Simulation summary

crystal, symmetry, case, theory, result, expt.
barium magnesium oxide (Ba₃MgO₄), Cmmm, -, LDA (VWN), "calculated direct gap Eg,dir 1.725 eV", -
barium titanium fluoride (BaTiF₆), R-3m, "+2.4% strain along [11-20], no Poisson relaxation", HSE06, "calculated direct gap Eg,dir 6.843 eV", -
Cd₄RbP₂As, R-3m, "+1.5% (0001) biaxial strain, out-of-plane dimension fixed", r²SCANh, "calculated direct gap Eg,dir 0.626 eV; strain-induced change in total energy 4.573 meV per atom; average in-plane stress (σxx + σyy)/2 (tensile > 0) 1.813 GPa", -
hexagonal CrSi₂, -, -1% (0001) biaxial strain, AM05, "calculated direct gap Eg,dir 0.585 eV", unstrained CrSi2 (P6222): smallest direct gap 0.67 eV (optical absorption)
Ba₃SSe₂, Immm, -, HSE06, "calculated direct gap Eg,dir 3.130 eV", -
BiCa₄Te₂Cl, I4/mmm, -, GLLB-SC, "calculated direct gap Eg,dir 2.517 eV", -
Be₄TeSe₃, Amm2, -, DD-r²SCANH, "calculated direct gap Eg,dir 4.033 eV", -
Mg5S2Te3, I-4m2, -, LDA, "calculated direct gap Eg,dir 2.074 eV", -
SnSrSb₂O₈, C2/m, -, DSH, "calculated direct gap Eg,dir 5.128 eV", -
copper tin arsenide (Cu₄SnAs₁₀), R3m, -, HSE06, "calculated direct gap Eg,dir 0.935 eV", -
GaIn₃SeS₃, Pm, -, LAK, "calculated direct gap Eg,dir 2.363 eV", -
antifluorite Rb₂O, -, -, DD-r²SCANH, "calculated direct gap Eg,dir 4.455 eV", -
tin chloride (SnCl₄), P-43m, -, HSE06+D3, "calculated direct gap Eg,dir 4.868 eV", -
TiSi2-type Al₂Ru, -, -1% (100) biaxial strain, r2SCAN, "calculated direct gap Eg,dir 1.350 eV", -
AgCd2InS4, I-42m, -3% biaxial strain in the (001) plane, HSE06, "calculated direct gap Eg,dir 1.777 eV; strain-induced change in total energy 7.301 meV per atom; average in-plane stress (σxx + σyy)/2 (tensile > 0) -1.579 GPa", -
MgCd₄Se₄Te, Imm2, -, HISS, "calculated direct gap Eg,dir 1.933 eV", -